Simulation summary

Ba1 Ge2 Rh2 [P2₁/c, no. 14] | DFT-r2SCAN | barium 5p occupation number per atom: 6.0 | occupied Ba 5p band center relative to the Fermi level: -13.69 eV | rhodium 4d occupation number per atom: 8.5 | occupied Rh 4d band center relative to the Fermi level: -2.76 eV | germanium 4s occupation number per atom: 1.5 | occupied Ge 4s band center relative to the Fermi level: -9.04 eV
As1 Cs2 Cu1 O4 [P2₁/m, no. 11] | DFT-r2SCAN | cesium 5p occupation number per atom: 5.9 | centroid of the occupied Cs 5p PDOS (E_VBM = 0): -8.00 eV | copper 3d occupation number per atom: 9.6 | centroid of the occupied Cu 3d PDOS (E_VBM = 0): -1.21 eV | arsenic 4s occupation number per atom: 0.5 | centroid of the occupied As 4s PDOS (E_VBM = 0): -9.40 eV
Fe2 In5 Zr4 [P2/m, no. 10] | DFT-r2SCAN | indium 5p occupation number per atom: 2.2 | occupied In 5p band center relative to the Fermi level: -2.78 eV
Bi2 Cs1 Na1 Pd1 [Cmcm, no. 63] | r²SCAN+rVV10 | cesium 5p occupation number per atom: 6.0 | centroid of the occupied Cs 5p PDOS (E_VBM = 0): -9.30 eV | palladium 4d occupation number per atom: 9.4 | centroid of the occupied Pd 4d PDOS (E_VBM = 0): -2.32 eV | bismuth 6s occupation number per atom: 1.8 | centroid of the occupied Bi 6s PDOS (E_VBM = 0): -10.51 eV
Ba3Pd2Pt7 [R-3m] | DFT-r2SCAN | barium 5p occupation number per atom: 6.0 | occupied Ba 5p band center relative to the Fermi level: -13.08 eV | palladium 4d occupation number per atom: 9.4 | occupied Pd 4d band center relative to the Fermi level: -2.41 eV | platinum 5d occupation number per atom: 9.1 | occupied Pt 5d band center relative to the Fermi level: -2.92 eV
Fe1 Te1 Zr1 [F4̄3m, no. 216] | DFT-r2SCAN | iron 3d occupation number per atom: 7.2 | centroid of the occupied Fe 3d PDOS (E_VBM = 0): -0.99 eV | zirconium 4d occupation number per atom: 3.3 | centroid of the occupied Zr 4d PDOS (E_VBM = 0): -2.11 eV | tellurium 5s occupation number per atom: 1.6 | centroid of the occupied Te 5s PDOS (E_VBM = 0): -12.79 eV
Ag1 Au5 Zn1 [P4/mmm, no. 123] | DFT-r2SCAN | silver 4d occupation number per atom: 9.9 | occupied Ag 4d band center relative to the Fermi level: -4.54 eV | gold 5d occupation number per atom: 9.8 | occupied Au 5d band center relative to the Fermi level: -4.46 eV | zinc 3d occupation number per atom: 10 | occupied Zn 3d band center relative to the Fermi level: -7.70 eV
In1 Mg1 Sr1 Zn2 [Imm2, no. 44] | DFT-r2SCAN | zinc 3d occupation number per atom: 10 | occupied Zn 3d band center relative to the Fermi level: -7.31 eV | indium 5s occupation number per atom: 1.7 | occupied In 5s band center relative to the Fermi level: -5.45 eV | indium 5p occupation number per atom: 3.4 | occupied In 5p band center relative to the Fermi level: -1.82 eV
C₁₂H₁₄O₁₆Zn₃ [P1̄, no. 2] | r²SCAN+rVV10 | oxygen 2p occupation number per atom: 4.8 | centroid of the occupied O 2p PDOS (E_VBM = 0): -3.60 eV
K2MgS2 [Ibam] | r²SCAN+rVV10 | potassium 3p occupation number per atom: 6.0 | centroid of the occupied K 3p PDOS (E_VBM = 0): -13.03 eV | sulfur 3p occupation number per atom: 5.4 | centroid of the occupied S 3p PDOS (E_VBM = 0): -1.04 eV
Co4 Ga1 Y1 [F4̄3m, no. 216] | DFT-r2SCAN | gallium 4p occupation number per atom: 2.5 | occupied Ga 4p band center relative to the Fermi level: -3.28 eV
BaMgPd2In4 [Amm2] | DFT-r2SCAN | barium 5p occupation number per atom: 5.9 | occupied Ba 5p band center relative to the Fermi level: -13.54 eV | palladium 4d occupation number per atom: 9.4 | occupied Pd 4d band center relative to the Fermi level: -3.17 eV | indium 5s occupation number per atom: 1.2 | occupied In 5s band center relative to the Fermi level: -5.56 eV
Pd1 Sb1 Y1 [P6₃mc, no. 186] | DFT-r2SCAN | antimony 5p occupation number per atom: 3.8 | occupied Sb 5p band center relative to the Fermi level: -3.74 eV
Al3 Tb1 [R3̄m, no. 166] | DFT-r2SCAN | terbium 5d occupation number per atom: 2.7 | occupied Tb 5d band center relative to the Fermi level: -2.40 eV | aluminum 3p occupation number per atom: 2.0 | occupied Al 3p band center relative to the Fermi level: -3.19 eV
Bi3 Pd1 Sr1 [Pmn2₁, no. 31] | r²SCAN+rVV10 | palladium 4d occupation number per atom: 9.4 | occupied Pd 4d band center relative to the Fermi level: -3.37 eV | bismuth 6s occupation number per atom: 1.9 | occupied Bi 6s band center relative to the Fermi level: -11.12 eV | bismuth 6p occupation number per atom: 3.5 | occupied Bi 6p band center relative to the Fermi level: -2.84 eV
Ce1 Hg1 La1 O2 [I4mm, no. 107] | DFT-r2SCAN | lanthanum 5d occupation number per atom: 1.6 | occupied La 5d band center relative to the Fermi level: -3.98 eV | lanthanum 4f occupation number per atom: 0.2 | occupied La 4f band center relative to the Fermi level: -3.66 eV | cerium 5d occupation number per atom: 1.6 | occupied Ce 5d band center relative to the Fermi level: -4.20 eV
Ba2 Ga4 Ge3 Pd1 [P4̄m2, no. 115] | DFT-r2SCAN | gallium 4p occupation number per atom: 2.1 | occupied Ga 4p band center relative to the Fermi level: -3.80 eV | germanium 4s occupation number per atom: 1.4 | occupied Ge 4s band center relative to the Fermi level: -8.65 eV | germanium 4p occupation number per atom: 3.0 | occupied Ge 4p band center relative to the Fermi level: -3.44 eV
Ga1 Pd1 Pu1 [P6₃/mmc, no. 194] | DFT-r2SCAN | gallium 4s occupation number per atom: 1.1 | occupied Ga 4s band center relative to the Fermi level: -6.37 eV | gallium 4p occupation number per atom: 1.8 | occupied Ga 4p band center relative to the Fermi level: -2.40 eV
BaRh2Si2 [P21/c] | DFT-r2SCAN | barium 5p occupation number per atom: 6.0 | occupied Ba 5p band center relative to the Fermi level: -13.47 eV | rhodium 4d occupation number per atom: 8.5 | occupied Rh 4d band center relative to the Fermi level: -3.08 eV | silicon 3p occupation number per atom: 2.9 | occupied Si 3p band center relative to the Fermi level: -3.37 eV
Cu2 Hf1 In2 Pd2 Ti1 [P4̄m2, no. 115] | DFT-r2SCAN | copper 3d occupation number per atom: 9.7 | occupied Cu 3d band center relative to the Fermi level: -3.30 eV | indium 5s occupation number per atom: 1.1 | occupied In 5s band center relative to the Fermi level: -6.62 eV | indium 5p occupation number per atom: 2.7 | occupied In 5p band center relative to the Fermi level: -3.17 eV
Bi1 Mg1 Sb1 Sr2 [Cmc2₁, no. 36] | r²SCAN+rVV10 | antimony 5p occupation number per atom: 4.9 | centroid of the occupied Sb 5p PDOS (E_VBM = 0): -1.62 eV
Cs2LiNiBr6 [P-3m1] | r²SCAN+U+rVV10 | cesium 5p occupation number per atom: 6.0 | occupied Cs 5p band center relative to the Fermi level: -6.60 eV | nickel 3d occupation number per atom: 8.3 | occupied Ni 3d band center relative to the Fermi level: -3.47 eV | bromine 4p occupation number per atom: 5.5 | occupied Br 4p band center relative to the Fermi level: -1.44 eV
LuF3 [P-3m1] | DFT-r2SCAN | lutetium 5d occupation number per atom: 0.9 | centroid of the occupied Lu 5d PDOS (E_VBM = 0): -3.12 eV | lutetium 4f occupation number per atom: 14 | centroid of the occupied Lu 4f PDOS (E_VBM = 0): -0.74 eV | fluorine 2p occupation number per atom: 5.6 | centroid of the occupied F 2p PDOS (E_VBM = 0): -2.34 eV
Na2 Pa1 Sc2 Se6 [C2/m, no. 12] | r²SCAN+rVV10 | scandium 3d occupation number per atom: 1.6 | protactinium 6d occupation number per atom: 2.5 | protactinium 5f occupation number per atom: 1.8 | centroid of the occupied Pa 5f PDOS (E_VBM = 0): -1.13 eV | selenium 4p occupation number per atom: 4.7 | centroid of the occupied Se 4p PDOS (E_VBM = 0): -3.31 eV
B10 Co1 Y2 [Pbam, no. 55] | DFT-r2SCAN | yttrium 4d occupation number per atom: 1.7 | occupied Y 4d band center relative to the Fermi level: -4.29 eV | cobalt 3d occupation number per atom: 7.8 | occupied Co 3d band center relative to the Fermi level: -2.42 eV | boron 2p occupation number per atom: 2.5 | occupied B 2p band center relative to the Fermi level: -5.22 eV
In1 K1 S4 Sc2 [P6̄m2, no. 187] | DFT-r2SCAN | potassium 3p occupation number per atom: 6.0 | centroid of the occupied K 3p PDOS (E_VBM = 0): -14.08 eV | scandium 3d occupation number per atom: 1.6 | indium 5s occupation number per atom: 1.8 | centroid of the occupied In 5s PDOS (E_VBM = 0): -3.02 eV | indium 5p occupation number per atom: 1.0
Br12 Mg3 Tl5 [P6̄2m, no. 189] | r²SCAN+rVV10 | thallium 6s occupation number per atom: 1.9 | occupied Tl 6s band center relative to the Fermi level: -3.49 eV | thallium 6p occupation number per atom: 0.9 | bromine 4p occupation number per atom: 5.5 | occupied Br 4p band center relative to the Fermi level: -1.89 eV
Ac4ThP5 [I4/m] | r²SCAN+rVV10 | phosphorus 3p occupation number per atom: 3.8 | occupied P 3p band center relative to the Fermi level: -2.41 eV
Rb1 Te3 Tl1 Zr1 [P2₁/m, no. 11] | r²SCAN+rVV10 | rubidium 4p occupation number per atom: 6.0 | centroid of the occupied Rb 4p PDOS (E_VBM = 0): -11.73 eV | thallium 6s occupation number per atom: 1.9 | centroid of the occupied Tl 6s PDOS (E_VBM = 0): -5.06 eV | thallium 6p occupation number per atom: 1.1 | zirconium 4d occupation number per atom: 2.7
Rh3Pb2Se2 [R-3m] | DFT-r2SCAN | rhodium 4d occupation number per atom: 8.3 | occupied Rh 4d band center relative to the Fermi level: -2.49 eV | lead 6s occupation number per atom: 1.7 | occupied Pb 6s band center relative to the Fermi level: -8.62 eV | lead 6p occupation number per atom: 2.1 | occupied Pb 6p band center relative to the Fermi level: -3.54 eV
Au [I4/mmm, no. 139] | DFT-r2SCAN | gold 5d occupation number per atom: 9.8 | occupied Au 5d band center relative to the Fermi level: -4.28 eV
As3 Si1 Zn2 [Imm2, no. 44] | DFT-r2SCAN | zinc 3d occupation number per atom: 10 | occupied Zn 3d band center relative to the Fermi level: -6.94 eV | silicon 3p occupation number per atom: 2.4 | arsenic 4s occupation number per atom: 1.7 | occupied As 4s band center relative to the Fermi level: -10.79 eV | arsenic 4p occupation number per atom: 4.1